{"formula": "AuCrS2", "sg": "No. 166", "case": "neutral Cr vacancy (V_Cr), 32 atoms per supercell", "xc": "DFT (PBEsol)", "remark": "doubtful: the moment doesn't fit the electron count, so bands are partly filled on this k-mesh", "net magnetic moment of the simulation cell (spin only) [μ_B]": 4.947, "max. atomic spin moment m_s [μ_B]": 2.773}